Simulation summary

1. triclinic ordered Cs0.4Na0.2Li0.4Br (P1): evGW0@r2SCAN calculated bandgap energy 7.1 eV
2. tetragonal FePdAl2 (P4/mmm): HSE12s electronic DOS in a window of about ±0.2 eV centered on the Fermi energy 0.194 states/eV per atom, average vF 7.628 10⁵ m/s, modulus of rigidity (Hill average) 107.6 GPa, E_VRH 269.6 GPa, elastic tensor component C11 293.7 GPa, elastic tensor component C12 145.5 GPa
3. Ca2Ir2Pb (Immm): PET-OMAD-S (machine-learned potential) modulus of rigidity (Hill average) 35.05 GPa, E_VRH 91.89 GPa, ν (Hill average) 0.311, longitudinal sound velocity vl (polycrystalline) 3.579 km/s, vt (polycrystal) 1.875 km/s, Debye temperature ΘD from the average sound velocity 221.6 K
4. cubic ordered Cd0.75Zn0.25Te (P-43m): HSE06 CBM effective mass 0.11 mₑ
5. simple hexagonal silicon: r2SCAN electronic DOS in a window of about ±0.2 eV centered on the Fermi energy 0.345 states/eV per atom, average vF 15.19 10⁵ m/s
6. rhombohedral MgSnCl6 (R-3): HSE06 calculated bandgap energy 3.7 eV
7. BaSrHf2O6 (Fm-3m): r2SCAN+rVV10 enthalpy of formation -3.7 eV per atom
8. monoclinic In4CuO7 (C2/m), at 4 GPa: r2SCAN electronic DOS in a window of about ±0.4 eV centered on the Fermi energy 0.076 states/eV per atom
9. orthorhombic Fe5Zn (Cmmm): PBEsol lattice parameter along the a axis 3.965 Å, b-axis lattice constant 11.85 Å, cell length c 2.876 Å, crystal density 8.468 g/cm³, average distance from each atom to its closest neighbor 2.424 Å
10. orthorhombic C4H10N2O4 (P2_12_12_1): PET-MAD-S 1.6+D3(BJ) (machine-learned potential) lowest optical phonon frequency at Γ (imaginary shown as negative) 53.05 cm^-1
11. tetragonal CuCo2Ni (I-4m2): HSE12 electronic DOS in a window of about ±0.2 eV centered on the Fermi energy 0.145 states/eV per atom, electron spin polarization in an energy window around EF 36.33 %, largest atomic spin magnetic moment 2.141 μ_B
12. Sn2Si5C4Ge3 (R3m), at 0.5 GPa: rev-vdW-DF2 electronic DOS in a window of about ±0.4 eV centered on the Fermi energy 0.198 states/eV per atom
13. trigonal TiSn4C5 (P3m1): HSE06 (remark: doubtful: it includes the strain energy of another functional's geometry) enthalpy of formation 0.6 eV per atom
14. GaSeS (P-1): rVV10 CBM effective mass 0.17 mₑ
15. triclinic C4H8N10O8 (P-1): r2SCAN+D3(BJ) (remark: doubtful) reciprocal of the direction-averaged inverse hole effective mass 6.717 mₑ
16. rhombohedral Na4CdAs2 (R-3m): PET-OMAD-S+D3(BJ) (machine-learned potential) bulk elastic modulus 24 GPa
17. ZnGeN2 (R-3m): PET-OMAD-S (machine-learned potential) lowest optical phonon frequency at Γ (imaginary shown as negative) 95.55 cm^-1
18. monoclinic SrMnCl4 (P2/m), spins parallel: WC net magnetic moment μ 0.8 μB per atom
19. BiSb3SeTe5, ultrathin sheet: rSCAN calculated minimum direct energy gap 1.177 eV
20. Ga5N2P2As (Imm2): PBEsol bulk elastic modulus 108 GPa
21. trigonal ordered SrCd0.5Zn0.5OS (P3m1), on the lattice of Ba2CdZnO2S2: HSEsol calculated minimum direct energy gap 2.756 eV
22. tetragonal Hg5Cu3 (P4/mmm): r2SCAN cell volume per atom 18 Å^3/atom
23. famatinite (Cu3SbS4), -1.6% uniaxial strain along [110]: PBEsol electronic DOS in a window of about ±0.2 eV centered on the Fermi energy 0.248 states/eV per atom, E_strained − E_unstrained 1.218 meV/atom, σ_uniaxial (tensile > 0) -1.227 GPa
24. ScGe2SbTe5 (P3m1), at 2 GPa: r2SCAN+rVV10 volume strain εV -4.080 %
25. triclinic C6H7BrO3 (P1): r2SCAN (remark: doubtful: it includes the strain energy of another functional's geometry) enthalpy of formation -0.3 eV per atom
26. trigonal Rh3Zn2Sb (P-3m1), -2.4% uniaxial strain along [11-20]: PBEsol (remark: doubtful: the k-mesh, or the interpolation on it, may be too coarse) σ_uniaxial (tensile > 0) -0.211 GPa
27. Ge2Si7C (Imm2): r2SCAN enthalpy of formation 0.2 eV per atom
28. EuPt4Ag (F-43m): PBEsol+U (remark: not the ground state) cell volume per atom 18 Å^3/atom
29. orthorhombic Ti4Ag3Au5 (Imm2): r2SCAN cell volume per atom 17 Å^3/atom
30. monoclinic ordered Rb0.5Na0.5PbSb0.25As0.75 (Cm), +2% biaxial strain in the (001) plane: HSE06 cell volume per atom 34 Å^3/atom
31. orthorhombic SiCl2F3I (Cmce), at 1 GPa: N12 reciprocal of the direction-averaged inverse hole effective mass 1.329 mₑ
32. monoclinic indium selenide bromide (P2_1/m): SCAN (remark: doubtful: it includes the strain energy of another functional's geometry) ΔE (vs. P63mc phase) 9.47 meV/atom